crystal; space group; system; functional; remark; result
HfSi2O6; #15; -; DFT (r2SCAN); without LO-TO splitting; top zone-centre optical mode 1146 cm^-1
Ti4Al2CO; P-3m1; -; Boltzmann equation in r²SCAN; -; mean fractional phonon linewidth ⟨Γ/ω⟩ at T = 300 K from r²SCAN 0.5 %
BiGaS3; #11; -; r²SCAN+rVV10; -; "κ_lat along the a axis at 300 K from the phonon Boltzmann equation in r2SCAN 1.06 W/mK; component of the lattice thermal conductivity tensor along b at 300 K (DFT-r2SCAN, BTE) 6.49 W/mK; phonon thermal conductivity along the c axis at 300 K from r2SCAN Boltzmann transport calculations 1.89 W/mK; phonon MFP at 50% of cumulative κL at 300 K from the Boltzmann transport equation with r2SCAN 30.2 nm; directionally averaged lattice thermal conductivity κl at 300 K for a monoisotopic composition (Peierls–Boltzmann equation, r2SCAN) 3.20 W/mK; four-phonon scattering fraction for heat-carrying modes at 300 K from the Boltzmann transport equation with r2SCAN 9.0 %"
W2AlB2; #127; -; the bands' velocities (r²SCAN, with PBEsol's spin-orbit correction); -; plasma energy ħω_p (r2SCAN) 4.49 eV
Sc5Rh; #12; -; DFT (PBEsol); -; atomic volume 21.2 Å3/atom
PdTeI2; #2; wavelength: 850, thickness: 800, diameter: 10, bias: 2.8, gap: HSE06, bands: hse06, hole mobility: 4.9; AMSET (on HSE06's bands); with an input set by hand; electron drift mobility in the photodiode 48.9 cm²/(V s)
Cd2SiO5; #44; -; DFT (r2SCAN); -; formation energy -1.67 eV per atom
NdS2; P21/c; -; hybrid DFT (HSE06); 4f levels left out; "calculated minimum direct band gap 1.69 eV; calculated electronic band gap Eg with SOC included 1.03 eV"